At the r²SCAN+rVV10 level, a single Cr atom on unsupported pristine single-layer graphene at 6% equibiaxial tensile strain (at the relaxed adatom position) shows a q_Bader(Cr) of 0.65 e and a r_min(Cr–C) of 2.45 Å.
At the r²SCAN+rVV10 level, lone Cr atom on a substrate-free h-BN monolayer having a single vacancy at an B site (at the relaxed adatom position) shows a q_Bader(Cr) of 1.46 e, an atomic moment of chromium by Hirshfeld analysis of 2.80 μB, a total magnetization of 3 μB and a r_min(Cr–N) of 1.82 Å.